crystal & symmetry & case & method & result & expt. \\
\hline
Ca4SnSe5 & I4/m & - & r²SCAN+rVV10 & mass per unit volume 4.28 g/cm³; formation energy with respect to competing phases 24 meV/atom; E_coh per atom 4.52 eV atom⁻¹ & - \\
NiPdTe & P21/m & - & r²SCAN+rVV10 & mass per unit volume 9.87 g/cm³; E_coh per atom 4.14 eV atom⁻¹; density of states at the Fermi level 0.691 per eV per atom & - \\
fergusonite YNbO4 & No. 15 & - & DFT (r2SCAN) & mass per unit volume 5.53 g/cm³; formation energy with respect to competing phases -113 meV/atom; E_coh per atom 7.12 eV atom⁻¹ & density 5.52 g/cm³ \\
monoclinic K2Se3S22 & No. 5 & - & r²SCAN+rVV10 & magnetization M 0.00 μB/atom & - \\
tetragonal Tl2Si3O7 & No. 113 & - & hybrid DFT (HSE06) & theoretical energy gap 4.31 eV & - \\
CsLa2Ti6Bi10 & Fmmm & - & r²SCAN+rVV10 & shear elastic modulus 22 GPa; elastic modulus (E) 56 GPa & - \\
tetragonal Fe2Ge2Si & No. 123 & - & DFT (r2SCAN) & heat of formation 0.02 eV atom⁻¹ & - \\
rhombohedral Sn2AsTe & No. 166 & - & r²SCAN+rVV10 & atomic volume 28.8 Å3/atom & - \\
In2Te & P-3m1 & (01-11) surface & DFT (r2SCAN) & r2SCAN E_ads(CO2, molecular) -0.12 eV & - \\
tetragonal Sr11Ge4N6 & No. 125 & - & hybrid DFT (HSE06) & theoretical energy gap 0.43 eV & - \\
tetragonal MgCdZn2Se4 & No. 121 & - & r²SCAN+rVV10 & bulk modulus B_0 59 GPa & - \\
tetragonal CaFe4Si2 & No. 136 & - & DFT (r2SCAN) & atomic volume 14.5 Å3/atom & - \\